B_Si–H complex near the Si(001)/Si4O5N2 interface, 3.5 Å from interface 1 on the Si side by HISS (remark: one site in one model; not checked against measurements) => hydrogen binding energy (positive when bound, relative to the free atom) for a charge-conserving reaction at q = -1 1.22 eV, H binding energy with respect to the isolated atom, Fermi energy at the valence-band edge of Si (positive if binding is favourable) 2.94 eV, E_b vs. free H atom (E_F at Si midgap, positive if bound) 2.24 eV, BE relative to gas-phase atomic H (E_C − E_F = 0 in Si, positive = favorable binding) 1.54 eV
hydroxylated α-cristobalite SiO2(101) (single silanols, 4.9 OH/nm²), reaction O-Zr(C5H5)(NMe2)2* + H2 → O-ZrH(C5H5)(NMe2)* + HNMe2 (co-reactant's ligand exchange; following O-H* + ZrCp(NMe2)3 → O-Zr(C5H5)(NMe2)2* + HNMe2; the grafted Zr is bonded to one O of the surface), in-plane supercell area of 1.63 nm² by r2SCAN+rVV10 => TS partial charge on the reacting N atom (Hirshfeld partitioning) -0.20 e
aq. reaction producing Si(OH)3(ONH2) + H2 from NH2OH + SiH(OH)3, 1 M undissociated species in pure water, implicit solvent only by LC-ωPBE-D3(BJ)/SMD//B3LYP-D4 (remark: checked against only a few measurements) => Gibbs free energy of reaction at 25 °C -68.9 kJ mol⁻¹
hexagonal La2O3, clean (0001) surface, ordered monolayer of the phosphonic acid C12H27O3P (R-PO(OH)2 → RPO3H* + H*, R = dodecyl, H* on a surface anion), surface density 2.99 molecules per nm², 2 in each cell by rev-vdW-DF2 (remark: this kind of calculation missed its lab check; such tilts were far too large; protons moved, so the layer isn't quite the equation's product; includes a rearrangement of the surface) => average chain tilt angle with respect to the surface normal 58.5 °
MoI4 adsorbed on (112)-oriented, Si-terminated tetragonal MoSi2 after predeposition of 16.9 Si atoms per nm², in-plane cell area 1.24 nm² by r2SCAN+rVV10//rev-vdW-DF2 (remark: the same calculation in rev-vdW-DF2 missed its lab check on clean surfaces; the surface itself rearranges; the layer rearranges into a lower form than its reference; the layer has a lower arrangement that the search missed) => binding energy to the surface (negative if bound) -3.66 eV
H-terminated Ge(100)-(2×1) with one H per dimer atom, reaction Ge-H* + AlMe3 → Ge-Me* + AlHMe2 (ligand's swap with surface hydrogen), A = 1.28 nm² per surface cell by transition-state theory on HSE06-D3(BJ)//r2SCAN+rVV10 (remark: not checked against measurements) => log10 of the reaction rate per free site in s⁻¹ from the gas at 1 Torr and 100 °C -6.2, log10 of the reaction rate per free site in s⁻¹ from the gas at 1 Torr and 200 °C -5.1, log10 of the reaction rate per free site in s⁻¹ from the gas at 1 Torr and 300 °C -4.3, log10 of the reaction rate per free site in s⁻¹ from the gas at 1 Torr and 400 °C -3.8, lg(k/s⁻¹), adsorbed state → TS, at 100 °C -2.2, lg(k/s⁻¹), adsorbed state → TS, at 200 °C 0.8
wurtzite beryllium oxide, Be-vacancy-assisted migration of Be-site Ti, path: the lowest for long-range travel within one plane, charge 0 by r2SCAN (remark: a rival form or path lies close; not checked against measurements) => migration barrier at a hydrostatic volumetric strain of -1.5% 2.464 eV, migration barrier at a hydrostatic volumetric strain of +1.5% 2.302 eV, migration barrier E_m (ε_biaxial = -2%, (001) plane) 2.867 eV, migration barrier E_m (ε_biaxial = +2%, (001) plane) 1.959 eV, activation energy for migration in the most favorable orientation, uniaxially stressed along [100] to -1% strain 2.481 eV, activation energy for migration in the most favorable orientation, uniaxially stressed along [100] to +1% strain 2.274 eV
a Si dangling bond (backed by two C and one N) with added Cl near the interface of nitrided SiO2 on 4H-SiC(11-20), 0.7 Å into the 4H-SiC from interface 2 by HSE06 (remark: one site in one model; the site was built around H, so may be tight; a lower structure may be missing; not checked against measurements) => chlorine binding energy (positive when bound, relative to the free atom) for a charge-conserving reaction at q = 0 3.86 eV, chlorine binding energy referenced to the isolated atom (ε_F = E_VBM of 4H-SiC, positive if favorable) 2.46 eV, E_bind(Cl) (isolated-atom reference, exothermic positive, E_F at midgap of 4H-SiC) 3.86 eV, Cl binding energy relative to the gas-phase atom (positive when bound, electron chemical potential at the 4H-SiC CBM) 3.49 eV
niobium disilicide (P6222, hexagonal), C40-type, sheared along [0001] on the (11-20) plane, remaining stresses relaxed to zero by r2SCAN (remark: past the first instability in r2SCAN) => strain normal to the shear plane at 21% shear strain 1.6 %, strain normal to the shear plane at 21.9% shear strain 1.6 %, strain normal to the shear plane at 22.8% shear strain 0.2 %, strain normal to the shear plane at 24.5% shear strain -0.4 %
adsorbate-free (1-102) surface of alpha-phase Al2O3, etch step CH3F(g) → CH3 (on 1 O) + F (on 1 Al) (CH3F breaking its C-F bond), simulation cell of 1.22 nm² by HSE06-D3(BJ)//r2SCAN+rVV10 (remark: not checked against measurements) => activation energy from the adsorbed state 1.87 eV, ΔE‡ measured from the separated reactants 1.07 eV, E_a (reverse) 2.66 eV
the reaction Ir(CH2CHCH2)2(CH2CHCH)* → Ir(CH2CHCH2)2* + CH2CHCH* on Ir(100) by RPBE//rev-vdW-DF2 (remark: this method puts whole depositions too far uphill) => reaction energy with each species adsorbed separately -0.70 eV
single H atom adsorbed on clean RuO2(110) by rev-vdW-DF2 (remark: the same calculation in r2SCAN+rVV10 missed its lab check on barriers) => hopping barrier in the direction with the second-lowest diffusion barrier 2.162 eV
c-BN, substitutional Zn on the B site, charge 0, spin 1/2, about C3v symmetry, nucleus: Zn with 4 N at 1.80 to 1.86 Å, part of the defect, 1.86 Å from the atom with the most spin by DD-PBE0 on HSE06 geometries (remark: the isotropic part lacks core polarization) => ⁶⁷Zn Fermi contact parameter a -47.0 MHz, Zn-67 anisotropic HFCC A_dip (A∥ = A_iso + 2A_dip) 17.9 MHz
the reaction RuCl2(CO)3* → RuCl2(CO)2* + CO* on Al-terminated RuAl(100) precovered with 13.0 H per nm², 1.07 nm² cell by harmonic transition-state theory on optB88-vdW//rev-vdW-DF2 (remark: the same calculation in rev-vdW-DF2 missed its lab check on clean surfaces' barriers; the layer rearranges into a higher form than its reference, and a lower one may exist; it may split as it lands; the barrier may be too high, as the path starts above the reactants' lowest state; may be too fast, as any rise to the separated fragments isn't counted) => log10 k_f(200 °C) in s⁻¹ 5.9, log10 k_f(300 °C) in s⁻¹ 7.3, log10 k_f(400 °C) in s⁻¹ 8.2
H_i point defect near the interface of a-La2O3 on a-HfO2, 0.1 Å from interface 1 in a-La2O3, bonded to 1 O for q = +1 and to 1 Hf + 2 La for q = -1 by TASK (remark: one site in one model; the H stays a proton, with its electrons on the stack's own atoms; the same calculation in HSE06 missed its lab check) => disproportionation energy U_eff for 2 D^q → D^(q+1) + D^(q−1), q = 0 -2.17 eV
gas-phase dissociation La(NH2)(NMe2)2 → La(NH2)(NMe2) + NMe2 by ωB97M-V//ωB97X-D3(BJ) (remark: not checked against measurements) => energy required to break the bond at T = 0 K 3.52 eV
one additional N atom incorporated in an amorphous MoN matrix, one supercell, lowest-energy site, neighbors Mo 2.08, Mo 2.10, Mo 2.10, Mo 2.19, Mo 2.26, Mo 2.34 Å, no zero-point energy by RPBE on rescaled r2SCAN geometries (remark: not checked against measurements; a learned potential made the glass) => E_sol (most stable site, per atom, vs. N2 gas) -0.11 eV
amorphous indium gallium oxide with an atomic In:Ga ratio of 1:5, O atom (bonded to 1 In and 2 Ga; 3.06 Å from the defect) at an O vacancy (charge 0; the missing O was bonded to 1 In and 2 Ga; nearest metals Ga at 1.5 Å, Ga at 1.7 Å, In at 2.2 Å, Ga at 3.5 Å and Ga at 3.6 Å) by HSE06 on r2SCAN geometries (remark: such values missed their lab check; a learned potential made the glass) => C_Q(¹⁷O) 5.63 MHz
elementary step *CH3CH2OH → *CH2CH2OH + *H on Rh(111) in the presence of 1.9 adsorbed MeCp per nm², in-plane cell area 1.57 nm² by harmonic transition-state theory on r2SCAN+rVV10//rev-vdW-DF2 (remark: the same calculation in rev-vdW-DF2 missed its lab check on clean surfaces' barriers; any barrier to entering the layer is left out; the slab's lower magnetic state isn't used) => log10 of the probability of reaction per impinging gas molecule at 300 °C, provided the layer does not block it -2.5
vitreous LaAlO3, one H2 molecule, lowest-energy interstitial site of one cell, centre 2.34 Å from the nearest pristine host atom, shortest contact with the host H···O 2.10 Å by r2SCAN+rVV10 (remark: not checked against measurements; a learned potential made the glass) => E(host + dissolved gas) − E(host) − E(free gas) -0.01 eV, change in zero-point energy on dissolution 0.14 eV
hydroxyl-covered monoclinic ZrO2(-111) with a bridging OH density of 4.5 × 10¹⁴ cm⁻², surface Zr atom (bonded to 6 O, and to C of the adsorbate; 1.6 Å below the adsorbate-free surface's top heavy atom) beside intact adsorbed Ru(EtCp)2, surface coverage 0.75 nm⁻² by PBEsol ΔSCF on r2SCAN+rVV10 geometries (remark: its lab check passed, but had no case like this; its calibration, in a metal, may not carry over; less sure for a transition metal in a compound) => Zr 3d5/2 BE (vs. E_vac of the adsorbate-free surface, one-point calibration to experiment) 185.56 eV
pristine Cu(110) after an uptake of 1.4 S atoms nm⁻², recoil ejection of S from the surface, 5.627 eV S recoil perpendicular to and away from the surface, outermost site, 5 S–Cu surface bonds, cell area 0.72 nm², 0 K, one run by r2SCAN molecular dynamics => peak pull-back force F_max(S) 3.10 eV/Å, S rise at F_max 1.14 Å, angle between the flight direction and the surface normal as the S comes clear 0 °, lateral kinetic energy of the S atom as it clears the surface 0.00 eV, substrate kinetic energy as the sulfur atom escapes from the surface 0.18 eV, maximum atomic displacement in the slab as the S atom clears the surface 0.21 Å
HI adsorbed on Mo(110) in the presence of 1.7 preadsorbed ethylbenzene molecules per nm², 1.75 nm² cell, PhEt: ethylbenzene by optB88-vdW//rev-vdW-DF2 (remark: the same calculation in rev-vdW-DF2 missed its lab check on clean surfaces; an adsorbed state may be short-lived; the search may have missed a lower arrangement of the layer; the clean surface's cell may differ in width) => adsorption energy difference from the bare surface (positive if weaker) 0.03 eV
single Na adatom on freestanding graphene with one C vacancy, lattice expanded 2% in both in-plane directions by HSE06+rVV10 on r2SCAN+rVV10 geometries (remark: the same calculation in r2SCAN+rVV10 missed its lab check; the saddle is unconfirmed) => transition-state energy of through-layer migration, adatom on the pristine layer as reference 3.73 eV
gas-phase ligand exchange between SnH2(CH3)2 and AlH3 to form SnH3(CH3) and AlH2(CH3) by ωB97X-D3(BJ) => interatomic distance R(Sn-H) of the newly created bond in the first product 1.71 Å, Sn-H Mayer BO (bond formed, product 1) 0.95, partial atomic charge (Hirshfeld) on Sn in product 1 0.39 e, r(Al–C) for the bond formed in the second product 1.95 Å, MBO of the newly formed Al–C bond in product 2 1.07, q(Al) (Hirshfeld, second product) 0.52 e
Hf0.5Zr0.5O2 (polar orthorhombic Pca2₁) doped with Zn on 3.12% of the cation sublattice and charge-balanced by vacancies on 1.56% of O sites, film orientation (111), biaxial strain +2%, one Zr16Hf15ZnO63 SQS, switching path: uniform, via Pbcm, oxygen through the cation planes by LDA (remark: not checked against measurements) => energy barrier for polarization reversal 153.5 meV per formula unit, energy difference between the reversed and initial states at fixed dopant positions -1.9 meV per formula unit, spontaneous polarisation along c, taken as half the switched charge 69.4 μC/cm²
gaseous Al(iBu)2, name: diisobutylaluminium by binary-encounter-Bethe (BEB) theory on G0W0 levels//ωB97X-D3(BJ) (remark: this method missed its lab check) => total electron-impact ionization cross section at the peak 27.9 Å²
an intermediate of the gas-phase ligand exchange TiH3I + BH3 → TiH4 + BH2I, singlet, with both the old and the new bonds by PBE0-D3(BJ)//ωB97X-D3(BJ) (remark: not checked against measurements) => enthalpy relative to the separated reactants at 298 K -116.4 kJ mol⁻¹
hydroxyl-covered monoclinic HfO2(001) with a bridging OH density of 7.6 × 10¹⁴ cm⁻², intact adsorbed BF3, surface coverage 0.95 nm⁻² by r2SCAN on r2SCAN+rVV10 geometries => vacuum-level shift upon adsorption (vs. the adsorbate-free surface) 0.60 eV
HCl-loaded (8.1 per nm²) GaN(10-10) with one NH2 bound to each top Ga and one H bound to each top N, reaction HCl(g) → HCl(surface, split or whole), surface area of 0.99 nm² per cell by rev-vdW-DF2//r2SCAN+rVV10 (remark: not checked against measurements) => integral reaction energy at this coverage, averaged from zero coverage -1.39 eV, incremental reaction energy, averaged from 6.1 per nm² up to this coverage -1.35 eV
diamond cubic silicon (Fd-3m, cubic), Sn–S complex (Sn_Si–S_Si), charge +1, spin 1/2, about C3v symmetry, nucleus: S with 3 Si at 2.41 to 2.42 Å and 1 Sn at 2.65 Å, part of the defect, 2.41 Å from the atom with the most spin by DD-PBE0 on HSE06 geometries (remark: probably depends on the cell's size) => quadrupole coupling constant (QCC) eQV_zz/h for sulfur-33 6.93 MHz, net spin within the atom's Voronoi cell 0.046 electrons
wurtzite ZnO alloyed with Cd at 8.33% of the cation sites, (0001)-oriented film at -2% biaxial strain, single Zn44Cd4O48 special quasirandom structure by PBEsol (remark: the same calculation in HSE06 missed its lab check) => calculated band gap E_g (counting any defect levels) 0.53 eV